[transition-state theory on rev-vdW-DF2//r2SCAN+rVV10] clean (110) facet of W, reaction [CH2O]* + Ru(EtCp)2 → EtCp* + [CH2O]Ru(EtCp)* (Ru(EtCp)2 = bis(ethylcyclopentadienyl)ruthenium) at a full inhibitor layer of trimethoxy(propyl)silane (bound by Si(nPr)(OMe)3 → SiC5H13O2* + CH2O* + ½ H2; 2.0 per nm²), A = 1.48 nm², P = 10 Pa (remark: not checked against measurements; from a constrained structure, not a true saddle; the final products' energy is unknown; with estimated vibrations): log10 of the net rate per site in s⁻¹ at 150 °C, for this reaction in the absence of competing ones = -56.1, log10 of the net rate per site in s⁻¹ at 250 °C, for this reaction in the absence of competing ones = -45.7, log10 of the net rate per site in s⁻¹ at 350 °C, for this reaction in the absence of competing ones = -38.6